Simulation summary

TASK run on substitutional carbon on the silicon site in the vicinity of the polar-face 4H-SiC/SiO2 interface, depth 0.8 Å in the 4H-SiC, SiO2 on Si-face (0001), interface 1 (remark: one site in one model; a metastable level in HSE06; the same calculation in HSE06 missed its lab check) finished: transition level above valence band of 4H-SiC (0/-1) = 2.41 eV, transition level above valence band of 4H-SiC (-1/-2) = 2.70 eV